Simulation summary

A surface Cu atom (bonded to 9 Cu, and to Cl of the adsorbate; level with the adsorbate-free surface's top heavy atom; one of 3 alike) beside reacted WO2Cl2 (split into ClO2W (on Cu) and Cl (on Cu)) on bare Cu(111) (coverage 1.14 per nm²) was studied in RPBE ΔSCF on r2SCAN+rVV10 geometries (remark: its lab check passed, but had no case like this; other products may be lower), where its core-level Cu 2p3/2 binding energy (from the Fermi level, calibrated to one measured line) equals 932.60 eV and its core-level Cu 2p3/2 binding-energy shift (relative to the substrate's own line) equals -0.21 eV.
Within PBEsol ΔSCF on r2SCAN+rVV10 geometries, a surface Cu atom (bonded to O, and to Br of the adsorbate; 0.6 Å below the adsorbate-free surface's top heavy atom) beside reacted HBr (split into Br (on Cu) and H (on O)) on bare Cu2O(111) (coverage 0.81 per nm²) (remark: its lab check passed, but had no case like this; another termination may be more stable; the surface is metastable, as it has a lower form; includes a rearrangement of the slab; its calibration, in a metal, may not carry over; other products may be lower; less sure for a transition metal in a compound) is found to have a core-level Cu 2p3/2 binding energy (from the vacuum level of the adsorbate-free surface, calibrated to one measured line) of 937.62 eV.